{"formula": "Cu₄Zr₃Si₂", "sg": "P6̄2m", "case": "DFT-r2SCAN optimised crystal structure", "xc": "PBEsol", "ρλ along the a axis at constant λ [×10⁻¹⁶ Ω m²]": 32.6, "ρλ along the c axis at constant λ [×10⁻¹⁶ Ω m²]": 31.2, "ρλ (constant λ, from direction-averaged σ) [×10⁻¹⁶ Ω m²]": 32.1}
{"formula": "RhAl", "sg": "Pm-3m", "case": "Ni on Al's site", "xc": "RPBE", "remark": "it's magnetic in only some functionals", "on-site magnetic moment of the Ni point defect, component along the net moment of the supercell [μB]": 0.00}
{"formula": "amorphous InGaZnO₄ generated with a cooling rate of 270 K/ps", "case": "Zn atom (bonded to 4 O; to 3 O without the defect; 3.22 Å from the defect) at an O vacancy (charge 0; the missing O was bonded to 2 In and 1 Ga; nearest metals Ga at 1.1 Å, In at 2.0 Å, In at 3.0 Å, Zn at 3.2 Å and In at 3.6 Å)", "xc": "r²SCAN", "remark": "such values missed their lab check; a learned potential made the glass; includes a lasting rearrangement of the glass", "⁶⁷Zn NMR quadrupolar coupling parameter C_Q [MHz]": 11.9, "electric-field-gradient (EFG) asymmetry η": 0.12}
{"formula": "amorphous In-Ga-Zn-O (In:Ga:Zn = 1:3:2)", "case": "Ga atom (bonded to 4 O; 3.63 Å from the defect) at interstitial H (charge -1; as a hydroxyl; nearest metals Ga at 2.4 Å, Zn at 2.6 Å, In at 3.0 Å, Ga at 3.1 Å and Zn at 3.3 Å)", "xc": "r²SCAN", "remark": "not checked against measurements; a learned potential made the glass; metals trap two of the electrons, and in HSE06 such forms are almost never as stable as charge +1; includes a lasting rearrangement of the glass; without the cell's charged background, about 0.2 eV higher per unit of positive charge; with the core hole its sign may differ", "Ga 1s XPS binding energy shift (initial-state approximation) referenced to the mean of all Ga sites in the defect-free film [eV]": -0.02, "initial-state Ga 1s core-level shift (CLS) from the same atom's binding energy in the pristine structure [eV]": 0.13}